| Compound | Space group | System | Theory | Result |
|---|---|---|---|---|
| tetragonal Ag$_{2}$HgSiS$_{4}$ | I$\bar{4}$2m | - | r²SCAN | lattice parameter along the a axis 5.569 Å; c-axis lattice parameter 11.56 Å |
| hexagonal Zr$_{2}$V$_{3}$Ru | P6$_{3}$/mmc | titanium-on-zirconium substitution ($\mathrm{Ti_{Zr}}$), 1 out of 12 | r²SCAN | lattice parameter along the a axis 5.265 Å; c-axis lattice parameter 8.166 Å; doped-site bond distance d$_{avg}$, averaged over the 16 nearest neighbours 3.040 Å; change in average atomic volume -0.838 % |